Computed values

## the gas-phase dissociative ionization e⁻ + PClBr2 → PBr2 + Cl⁺ + 2 e⁻
PBE0-D3(BJ)//ωB97X-D3(BJ) results
remark: not checked against measurements
thermodynamic energy threshold E_thr at 0 K: 16.16 eV

## CsCl-type MgRh (space group Pm-3m, #221), r2SCAN-optimized geometry
LAK + Boltzmann transport with a constant mean free path results
remark: the same calculation in r2SCAN missed its lab check
ordinary R_H at 295 K (low-field limit, negative if electron-like): 0.977 ×10⁻¹⁰ m³/C

## amorphous Si₃N₄ film surface with NH₂ and NH site densities of 4.3 and 4.3 nm⁻², respectively, reaction NH2* + BuNH2 → C4H10N* + NH3 (BuNH2 = butylamine), 1.16 nm² supercell, gas pressure 10 Pa
transition-state theory on r²SCAN+rVV10 results
remark: this method missed its lab check on sticking probabilities; a higher saddle may lie on the way; its edge-sharing tetrahedra may be unusually reactive; one patch of a glass that a learned potential made; the slab has a lower form; with estimated vibrations
log10 of net reaction events per site per second at 150 °C, disregarding competing reactions: -12.5
log10 of net reaction events per site per second at 250 °C, disregarding competing reactions: -10.3
log10 of net reaction events per site per second at 350 °C, disregarding competing reactions: -8.8
log10 of net reaction events per site per second at 450 °C, disregarding competing reactions: -7.7

## Ti in place of one Al atom in the top plane of the Al/Ru-terminated RuAl(110) surface
rev-vdW-DF2 results
remark: this method missed its lab check on pure metals
E_sub (Ti replacing Al, solid Ti and Al as references): -0.32 eV
segregation energy relative to the equivalent site 4.2 Å below the surface (negative if this site is favored): 0.32 eV

## an O vacancy holding one H in amorphous InGaZnO4 (cooled at 3 K/ps), mean over sites
HISS results
remark: a learned potential made the glass; not checked against measurements; in r2SCAN it would probably ionise first at some sites
lowest barrier for a single H hop between metal atoms, charge state +1: 1.84 eV
lowest activation energy for one-step transfer of H from metal to oxygen forming OH, charge +1: 1.57 eV

## H-covered diamond(111), reaction H* + H* → H2(g) (recombinative desorption) at two neighbouring top atoms (C-H and C-H), 0.88 nm² cell
RPBE//r²SCAN+rVV10 results
remark: r2SCAN+rVV10 missed its lab check on barriers; a spin crossing wasn't calculated; a structure isn't fully relaxed
E_a,rev (from adsorbed products): 0.15 eV

## clean Ir(111) surface, C atom (in CH3; bonded to 3 H, and to 2 Ir of the surface; one of 2 alike) of reacted SiMe3(NHSiMe3) (split into C4H13NSi2 (on Ir) and 2 × CH3 (on Ir)), coverage 0.98 × 10¹⁴ cm⁻²
r²SCAN ΔSCF on r²SCAN+rVV10 geometries results
remark: not checked against measurements; other products may be lower
core-level C 1s binding-energy shift (relative to C bonded to 3 H and Si in gaseous SiMe3(NHSiMe3), after adding the adsorbate-free surface's work function): 0.51 eV
initial-state part of the C 1s shift (relative to C bonded to 3 H and Si in gaseous SiMe3(NHSiMe3), after adding the adsorbate-free surface's work function): 3.83 eV
final-state (screening) part of the C 1s shift (relative to C bonded to 3 H and Si in gaseous SiMe3(NHSiMe3), after adding the adsorbate-free surface's work function): -3.32 eV

## Mo(110)-(2×1)-O (θ = 1/2, 3-fold hollow sites), C atom (bonded to H and 2 N; C-N 1.33 Å) of intact adsorbed 1,2,4-triazole, coverage 0.89 × 10¹⁴ cm⁻²
r²SCAN ΔSCF on r²SCAN+rVV10 geometries results
remark: its lab check passed, but had no case like this
C 1s binding energy (referenced to the Fermi level, calibrated to one measured line): 286.24 eV

## the aqueous equilibrium [In(C2H3O2)(H2O)5]²⁺ + C2H3O2⁻ ⇌ [In(C2H3O2)2(H2O)4]⁺ + H2O, ligand, in any protonation state: acetate
ωB97M-V/C-PCM//B3LYP-D4 with no outer waters results
remark: the same calculation in ωB97M-V/SMD missed its lab check
common logarithm of the equilibrium binding constant at 25 °C: 17.9

## yttrium-doped wurtzite AlN (33.3% of cation sites), (0001) thin film under -3% biaxial strain, one quasirandom Al₃₂Y₁₆N₄₈ supercell, monodomain state
r²SCAN results
remark: the same calculation in r2SCAN+rVV10 missed its lab check
piezoelectric strain coefficient d33,f of a clamped thin film, normal to the film plane: 4.59 pm/V

## clean W(110) surface, reaction Mo(MeCp)(CO)2(NO) → O* + C8H7MoNO2* (Mo(MeCp)(CO)2(NO) = dicarbonyl(methylcyclopentadienyl)(nitrosyl)molybdenum), A = 1.13 nm² per cell
RPBE//r²SCAN+rVV10 results
remark: not checked against measurements
reaction energy with the products still adsorbed, referenced to the separated reactants: -7.35 eV

## gaseous Pt(CO)2(NCMe), name: (acetonitrile)dicarbonylplatinum
ωB97M-V//ωB97X-D3(BJ) results
C(2p) character of the attached electron's orbital after anion fragmentation: 64 %
O(2p) character of the attached electron's orbital after anion fragmentation: 23 %
excess-electron orbital weight outside the occupied shells of the isolated atoms (dissociated anion): 13 %
RMS radius of the excess-electron orbital in the fragmented anion: 2.4 Å